We ran LAK on r2SCAN geometries on bismuth-doped diamond (Fd-3m, 3.12% of C sites substituted, 5.5×10²¹ cm⁻³) (periodic array of neutral dopants, at the undoped r2SCAN lattice, no spin-orbit coupling) (remark: not checked against measurements; its carriers are neither clearly free nor bound) and found that its mean energy of the Bi p level in the valence band (above the valence band edge) is -1.54 eV, its bottom of the Bi p level in the valence band (above the valence band edge) is -1.88 eV, its top of the Bi p level in the valence band (above the valence band edge) is -1.16 eV, its filling of the Bi p level in the valence band is 100 % and its share on Bi of the Bi p level in the valence band is 28 %.